compound, case, method, remark, ⁷¹Ga quadrupolar coupling constant C_Q [MHz]
"a-InGaZnO₄ (low density, 5.24 g/cc)", "Ga atom (bonded to 4 O at 1.81 to 1.87 Å) (the lower in coupling of 2 such), defect-free, melt-quenched sample 5", HSE06 on r2SCAN geometries, such values missed their lab check; a learned potential made the glass, -5.7